Computed values

r2SCANh run on Ba8Pt8Te8SeO47 (P1) finished: mean atomic volume = 15.5 Å3/atom
r2SCAN+rVV10 run on AgCuHgSnSe4 (I-4) finished: mean atomic volume = 25.9 Å3/atom